First-principles data

When Y5Zr3N8 (R-3m) is calculated with DFT (r2SCAN), the shear elastic modulus is 150 GPa and the Young's modulus E is 361 GPa. We ran DFT (r2SCAN) on pyrochlore Tl₂Ru₂O₇ and found that its shear elastic modulus is 81 GPa and its Young's modulus E is 210 GPa. We ran DFT (r2SCAN) on Na₈Mg₉Al₆SiP₁₆ (P1, triclinic) and found that its shear elastic modulus is 29 GPa and its Young's modulus E is 72 GPa. When intermetallic Nb₆PdAu (Pm3̄, cubic) is calculated with DFT (r2SCAN), the shear elastic modulus is 71 GPa and the Young's modulus E is 190 GPa. When GeSiAs (C2/m, monoclinic) is calculated with r2SCAN+rVV10, the shear elastic modulus is 22 GPa and the Young's modulus E is 55 GPa. As measured, BN (cubic, F-43m) has a shear modulus of 405 GPa (polycrystal, 298 K). As measured, BN (hexagonal, P63/mmc) has a Young's modulus of 33.8 GPa (ceramic, 298 K, hot-pressed, perpendicular to pressing direction). We ran DFT (r2SCAN) on boron nitride (R3m, rhombohedral) and found that its shear elastic modulus is 405 GPa and its Young's modulus E is 903 GPa. We ran DFT (r2SCAN) on ZrMoN₂ (zirconium molybdenum nitride) (Pnma, orthorhombic) and found that its shear elastic modulus is 188 GPa and its Young's modulus E is 466 GPa. When BaMg4Ga (Pmma) is calculated with DFT (r2SCAN), the shear elastic modulus is 20 GPa and the Young's modulus E is 49 GPa. We ran DFT (r2SCAN) on TlCa₂W₂ReO₁₂ (C2/c, monoclinic) and found that its shear elastic modulus is 22 GPa and its Young's modulus E is 58 GPa. We ran DFT (r2SCAN) on ZnBeScAlO₅ (Pbam, orthorhombic) and found that its shear elastic modulus is 69 GPa and its Young's modulus E is 185 GPa. We ran r2SCAN+rVV10 on Al₄Ge₃Sb₄SiO₂₄ (Cmm2, orthorhombic) and found that its shear elastic modulus is 145 GPa and its Young's modulus E is 363 GPa. We ran r2SCAN+rVV10 on scandium chromate (P1̄, triclinic) and found that its shear elastic modulus is 21 GPa and its Young's modulus E is 52 GPa. We ran DFT (r2SCAN) on LuV₃₁C₃₁H (I4mm, tetragonal) and found that its shear elastic modulus is 207 GPa and its Young's modulus E is 504 GPa. We ran r2SCAN+rVV10 on ZnCr(BO₃)₂ (R3̄, rhombohedral) and found that its shear elastic modulus is 84 GPa and its Young's modulus E is 220 GPa. We ran DFT (r2SCAN) on Hg₂Pt₃S₈ (mercury platinum sulfide) (R3̄m, rhombohedral) and found that its shear elastic modulus is 20 GPa and its Young's modulus E is 52 GPa. We ran DFT (r2SCAN) on Ru3OsSi4 (Im-3m) and found that its shear elastic modulus is 128 GPa and its Young's modulus E is 335 GPa. When Rb₃AuSe₂ (rubidium gold selenide) (R3̄c, rhombohedral) is calculated with r2SCAN+rVV10, the shear elastic modulus is 6 GPa and the Young's modulus E is 17 GPa. We ran DFT (r2SCAN) on Dy6Ni16Si7 (Fm-3m) and found that its shear elastic modulus is 38 GPa and its Young's modulus E is 104 GPa. We ran DFT (r2SCAN) on α-LiNbWO₆ and found that its shear elastic modulus is 67 GPa and its Young's modulus E is 168 GPa. We ran r2SCAN+rVV10 on LiCa₃AlAs₂S₂ (P2₁/c, monoclinic) and found that its shear elastic modulus is 44 GPa and its Young's modulus E is 105 GPa. We ran DFT (r2SCAN) on YPt4Al (I4/mmm) and found that its shear elastic modulus is 76 GPa and its Young's modulus E is 200 GPa. We ran DFT (r2SCAN) on PrMnB4 (Pbam) and found that its shear elastic modulus is 159 GPa and its Young's modulus E is 361 GPa. We ran DFT (r2SCAN) on Zr9C2N4 (P-3c1) and found that its shear elastic modulus is 100 GPa and its Young's modulus E is 257 GPa. When NaZn4Ga (P-6m2) is calculated with r2SCAN+rVV10, the shear elastic modulus is 31 GPa and the Young's modulus E is 79 GPa. We ran DFT (r2SCAN) on CaIrGe (P4/nmm) and found that its shear elastic modulus is 51 GPa and its Young's modulus E is 127 GPa. When Ti4C3Se (R-3m) is calculated with DFT (r2SCAN), the shear elastic modulus is 140 GPa and the Young's modulus E is 341 GPa. When SmRu₂Si₂ (samarium ruthenium silicide) (P2₁/m, monoclinic) is calculated with DFT (r2SCAN), the shear elastic modulus is 66 GPa and the Young's modulus E is 175 GPa. We ran DFT (r2SCAN) on La₃Ga₅HfO₁₄ (lanthanum gallium hafnium oxide) (P321, trigonal) and found that its shear elastic modulus is 49 GPa and its Young's modulus E is 131 GPa. When SrGaSbO (R3m, rhombohedral) is calculated with r2SCAN+rVV10, the shear elastic modulus is 34 GPa and the Young's modulus E is 85 GPa. We ran r2SCAN+U+rVV10 on MnScReO₇ (manganese scandium rhenium oxide) (P3̄, trigonal) and found that its shear elastic modulus is 41 GPa and its Young's modulus E is 103 GPa. When CaAl2Si2-type BaMg₂As₂ is calculated with DFT (r2SCAN), the shear elastic modulus is 37 GPa and the Young's modulus E is 88 GPa. When In₃AsSe₃ (Pm, monoclinic) is calculated with r2SCAN+rVV10, the shear elastic modulus is 17 GPa and the Young's modulus E is 44 GPa.